Cd5 S1 Se4 in R3m was studied in DFT (LDA), where its hole effective mass m<sub>h</sub>* harmonically averaged over directions equals 0.125 m_e, its arithmetic mean of the Voigt and Reuss shear moduli equals 16.82 GPa, its polycrystalline Young's modulus (Hill) equals 45.99 GPa, its elastic tensor component C<sub>11</sub> equals 85.24 GPa and its elastic tensor component C<sub>12</sub> equals 46.10 GPa.

Bi4 Se1 Te5 in R-3m (-0.8% uniaxial strain along [1-100]) was studied in hybrid DFT (HSE06), where its calculated direct band gap equals 0.718 eV.